Computed values

Ti6CSb2 in Fm-3m, no. 225; PBEsol; a-axis length 8.271 Å; ρ_calc 6.370 g/cm3; average distance from each atom to its closest neighbor 2.291 Å; shortest nearest-neighbor distance 2.110 Å